We ran r2SCAN on UCo2P2 (P4/nmm) and found that its D(E) averaged from about 0.2 eV below to about 0.2 eV above EF is 0.428 states/eV per atom, its spin polarization around the Fermi energy is 54.77 %, its polycrystalline shear modulus in the Voigt-Reuss-Hill approximation is 93.53 GPa, its aggregate Young's modulus Y (VRH) is 240.7 GPa, its elastic stiffness constant C11 is 314.5 GPa and its elastic stiffness constant C12 is 106.8 GPa.
We ran HSE06+D3(BJ) on MoW2S8 (P-3m1) and found that its D(E) averaged from about 0.4 eV below to about 0.4 eV above EF is 0.335 states/eV per atom.
When InB3N4 (Amm2) is calculated with HSE06, the calculated lowest direct bandgap is 2.133 eV and the hole effective mass mh* harmonically averaged over directions is 0.753 m₀.
We ran vdW-DF-cx on SrCa3Ge6 (Pm) (remark: doubtful: it includes the strain energy of another functional's geometry) and found that its formation enthalpy is -0.37 eV per atom.